Simulation summary

## CGe₂La₃Y (Immm)
DFT (r2SCAN) results
volume-specific absorption cross-section σ_abs/V of a small sphere in H₂O (400–700 nm): 15 μm²/μm³
volume-specific absorption cross-section σ_abs/V of a small sphere in H₂O (700–1350 nm): 5.9 μm²/μm³

## Ti5MoBi2 (I4/mmm)
DFT (r2SCAN) results
volume-specific absorption cross-section σ_abs/V of a small sphere in H₂O (400–700 nm): 11 μm²/μm³
volume-specific absorption cross-section σ_abs/V of a small sphere in H₂O (700–1350 nm): 4.2 μm²/μm³

## full-Heusler MnRh₂Sb (Fm3̄m)
DFT (r2SCAN) results
volume-specific absorption cross-section σ_abs/V of a small sphere in H₂O (400–700 nm): 13 μm²/μm³
volume-specific absorption cross-section σ_abs/V of a small sphere in H₂O (700–1350 nm): 11 μm²/μm³

## Cu₃ScTe₄ (copper scandium telluride) (P4̄3m)
r2SCAN+rVV10 results
volume-specific absorption cross-section σ_abs/V of a small sphere in H₂O (400–700 nm): 5.8 μm²/μm³
volume-specific absorption cross-section σ_abs/V of a small sphere in H₂O (700–1350 nm): 21 μm²/μm³

## Zr₅NbN₆ (zirconium niobium nitride) (C2/m)
DFT (r2SCAN) results
volume-specific absorption cross-section σ_abs/V of a small sphere in H₂O (400–700 nm): 55 μm²/μm³
volume-specific absorption cross-section σ_abs/V of a small sphere in H₂O (700–1350 nm): 1.3 μm²/μm³

## Ag3Zn3Ga2 (C2/m)
DFT (r2SCAN) results
volume-specific absorption cross-section σ_abs/V of a small sphere in H₂O (400–700 nm): 8.3 μm²/μm³
volume-specific absorption cross-section σ_abs/V of a small sphere in H₂O (700–1350 nm): 2.3 μm²/μm³

## Sr3Ni6Sb4As2 (Immm)
DFT (r2SCAN) results
volume-specific absorption cross-section σ_abs/V of a small sphere in H₂O (400–700 nm): 24 μm²/μm³
volume-specific absorption cross-section σ_abs/V of a small sphere in H₂O (700–1350 nm): 7.0 μm²/μm³

## Zr-Fe-Pt compound ZrFePt₂ (P4/mmm)
DFT (r2SCAN) results
volume-specific absorption cross-section σ_abs/V of a small sphere in H₂O (400–700 nm): 9.4 μm²/μm³
volume-specific absorption cross-section σ_abs/V of a small sphere in H₂O (700–1350 nm): 3.4 μm²/μm³

## Mg-Au compound Mg₃Au₅ (Cmmm)
DFT (r2SCAN) results
volume-specific absorption cross-section σ_abs/V of a small sphere in H₂O (400–700 nm): 17 μm²/μm³
volume-specific absorption cross-section σ_abs/V of a small sphere in H₂O (700–1350 nm): 2.4 μm²/μm³

## Mn₈N (manganese nitride) (I4/mmm)
DFT (r2SCAN) results
volume-specific absorption cross-section σ_abs/V of a small sphere in H₂O (400–700 nm): 17 μm²/μm³
volume-specific absorption cross-section σ_abs/V of a small sphere in H₂O (700–1350 nm): 8.6 μm²/μm³

## Mo-Ru compound MoRu₃ (Imm2)
DFT (r2SCAN) results
volume-specific absorption cross-section σ_abs/V of a small sphere in H₂O (400–700 nm): 6.3 μm²/μm³
volume-specific absorption cross-section σ_abs/V of a small sphere in H₂O (700–1350 nm): 2.8 μm²/μm³

## Hf-Ni-Cu compound Hf₂NiCu₃ (P4mm)
DFT (r2SCAN) results
volume-specific absorption cross-section σ_abs/V of a small sphere in H₂O (400–700 nm): 10 μm²/μm³
volume-specific absorption cross-section σ_abs/V of a small sphere in H₂O (700–1350 nm): 5.4 μm²/μm³